- silicon dangling bond back-bonded to three oxygen atoms near the interface of SiO2 with Si0.5Ge0.5(001) coherently strained to Si, 3.6 Å into the amorphous SiO2 from interface 2, total charge 0, reaction: Si• + NH3 → Si-NH2 + H: r²SCAN (remark: one path at one site in one model; the bonds that change differ from those named; an end point may not be fully relaxed; more than one step, with one saddle converged; not checked against measurements) ETS − E(DB⁰) − E(NH3, gas) -0.09 eV